aluminum oxide, PKA on the Al sublattice, corundum-type, single 15.7 eV recoil event in a cell of 190 atoms at 0 K, primary knock-on atom bonded to 6 O, launched ~3° off [000-1] and 61° off the vector to a bonded neighbour, aimed to miss the Al atom 3.8 Å ahead by 0.2 Å by r2SCAN molecular dynamics (remark: an atom ends near the limit at which its site counts as vacant) => number of vacant Al sites left 0.00, number of vacant O sites left 0.00
aluminum antimonide (No. 216), PKA on the Sb sublattice, E_PKA = 14.3 eV, one run, T = 0 K, 144 atoms, CN = 4 (Al), initial velocity along [0.17 -1 0.01], 48° off the PKA→bonded neighbor vector, impact parameter b = 1.8 Å to Al 4.8 Å ahead by r2SCAN molecular dynamics => number of vacant Al sites left 0.00, number of vacant Sb sites left 1, number of atoms left out of place (interstitial, shifted or on another element's site) 3, number of atoms that took a like atom's site 0.00, final distance of the struck atom from its site 4.5 Å